First-principles data

Compound	System	Method	Remark	ECoN(P)	Δr_max(P) from the ideal site [Å]	Δr_max(O) from the ideal site [Å]	Δr_max(N) from the ideal site [Å]
rutile-structured TiO2 with P-for-Ti and N-for-O substitutions (1 and 1, respectively, per 16-f.u. supercell)	most stable of the configurations tested, unstressed, monoclinic Cm	r²SCAN+rVV10	not checked against measurements; the rutile cell is partly reconstructed; the rutile cell can't hold a distortion that may lower it	3.9	1.56	0.41	0.22